Ti(CH₃)₂* → Ti(CH₃)* + CH₃* on the Si/Ti-terminated C54-TiSi₂(131) surface, indexed with a < b < c by rev-vdW-DF2 (remark: this method puts whole depositions too far uphill) → ΔE of reaction with adsorbates at infinite separation 0.91 eV
HCOOH* → CHOH* + O* on Mo(321) precovered with 2.7 CH₂CHCH₂/nm², cell cross-section 1.11 nm^2 by optB88-vdW//rev-vdW-DF2 (remark: not checked against measurements) → ΔE of reaction with adsorbates at infinite separation -1.03 eV